Computed values

According to optB88-vdW, tantalum-site titanium (Ti_Ta) in Nb5TaAs2P4 in P1, #1 (sublattice concentration 1/4) (remark: doubtful: it includes the strain energy of another functional's geometry) has a substitutional energy of -0.29 eV.

According to PBEsol, arsenic-site bismuth (Bi_As) (next to 3 Ga and 1 In) in ordered In0.5Ga0.5As in Pmm2, #25 (sublattice concentration 1/12) has a substitutional energy of 0.87 eV.

According to LDA, sulfur-site selenium (Se_S) in Cu3LaS3 in R-3, #148 (sublattice concentration 1/12) (remark: doubtful: it includes the strain energy of another functional's geometry) has a substitutional energy of 0.58 eV.

At the PBEsol level, aluminum-site germanium (Ge_Al) (site 3 of 3) in Al5Cu in P-3m1, #164 (sublattice concentration 1/20) shows a substitutional energy of 0.34 eV.

At the PBEsol level, Mn substituting for Ir in Y2IrSi2 in C2/m (1 in 6) shows a substitutional energy of 1.43 eV.

At the MACE-MPA-0 (machine-learned potential) level, S substituting for N (next to 2 Hf and 4 Zr) in Hf2Zr2N3 in P-1 (1 in 12) shows a substitutional energy of 1.94 eV.

At the N12 level, Sb substituting for Se (2-fold site) in PtTeSe4 in C2/m (1 in 24) (remark: doubtful: it includes the strain energy of another functional's geometry) shows a substitutional energy of -0.19 eV.

At the LDA level, aluminum-site thallium (Tl_Al) in Al3Fe2Si in Fd-3m, #227 (sublattice concentration 1/12) (remark: doubtful: it includes the strain energy of another functional's geometry) shows a substitutional energy of 2.03 eV.

According to TM, Al substituting for Pd in PdNb2S4Se2 in C2/m (1 in 5) (remark: doubtful: it includes the strain energy of another functional's geometry) has a substitutional energy of -0.58 eV.

At the PET-OMAD-S (machine-learned potential) level, niobium-site zinc (Zn_Nb) in β-W-type InNb3 (sublattice concentration 1/24) shows a substitutional energy of 0.10 eV.

At the HSE06 level, Sn substituting for Ge (site 1 of 2) in GeS2 in Fdd2 (1 in 12) shows a substitutional energy of 0.04 eV.

According to r²SCAN+rVV10, chromium-site niobium (Nb_Cr) in CrTa2C3 in P-3m1, #164 (sublattice concentration 1/8) (remark: doubtful: it includes the strain energy of another functional's geometry) has a substitutional energy of -1.28 eV.

According to optB86b-vdW, copper-site gold (Au_Cu) in GaCuTi4N2 in P-6m2, #187 (sublattice concentration 1/4) (remark: doubtful: it includes the strain energy of another functional's geometry) has a substitutional energy of -1.06 eV.

According to r²SCAN+SOC, gold-site silver (Ag_Au) in Au2RhSr8 in C2/m, #12 (sublattice concentration 1/6) (remark: doubtful: it includes the strain energy of another functional's geometry) has a substitutional energy of 1.27 eV.

According to BLYP, cobalt-site gallium (Ga_Co) in gamma′-Co3Ta (sublattice concentration 1/24) (remark: doubtful: it includes the strain energy of another functional's geometry) has a substitutional energy of 0.15 eV.

According to HSE06, nitrogen-site carbon (C_N) in AuLi7N2 in Cmmm, #65 (sublattice concentration 1/12) has a substitutional energy of 3.71 eV.

At the PBEsol level, chromium-site cobalt (Co_Cr) in AlCr4W in F-43m, #216 (sublattice concentration 1/16) shows a substitutional energy of 0.27 eV.

At the PBEsol level, Mn substituting for Ni (site 1 of 5) in TaNi14Ga in P4/mmm (1 in 28) shows a substitutional energy of -0.55 eV.

At the HSE06 level, zirconium-site scandium (Sc_Zr) in ordered Zr0.5Ti0.5PdCuIn in P-4m2, #115 (sublattice concentration 1/4) shows a substitutional energy of -0.28 eV.

According to PBEsol, Mn substituting for Ni (4-fold site) in CaLa2Ni4Ga2 in C2/m (1 in 12) has a substitutional energy of 1.24 eV.

According to PET-OMat-S (machine-learned potential), niobium-site cerium (Ce_Nb) in niobium monoxide in Pm-3m, #221 (sublattice concentration 1/12) has a substitutional energy of -0.05 eV.

At the r²SCAN+SOC level, tin-site germanium (Ge_Sn) in SnIr2LaSb in Cmme, #67 (sublattice concentration 1/6) (remark: doubtful: it includes the strain energy of another functional's geometry) shows a substitutional energy of -0.16 eV.

According to HSE06, carbon-site silicon (Si_C) in GaV3C in Cmcm, #63 (sublattice concentration 1/6) has a substitutional energy of 3.18 eV.

According to PBEsol, manganese-site titanium (Ti_Mn) in Y166 in P6/mmm, #191 (sublattice concentration 1/18) (remark: doubtful) has a substitutional energy of -0.65 eV.